Tl2Cu3Se4 (Fmmm) by DFT (PBEsol) → density of states within about 0.2 eV of the Fermi level 0.599 states/eV per atom